Computed values

- BaRh2Zn in R-3m, (11-20) surface, 11.1 Å film: r2SCAN meta-GGA work function φ 3.3 eV
- KNa2 in P63/mmc, (10-10) surface, 19.0 Å film: SOGGA (remark: doubtful: it includes the strain energy of another functional's geometry) surface energy 0.2 J m-2